Calculated properties

Crystal	Case	Theory	Remark	one third of the trace of the optical dielectric tensor
polar orthorhombic (Pca21) Hf0.5Zr0.5O2 with B on 12.5% of the cation sites and compensating vacancies on 3.12% of the O sites	stress-free, one quasi-random Hf14Zr14B4O62 cell	r2SCAN meta-GGA	not checked against measurements	4.51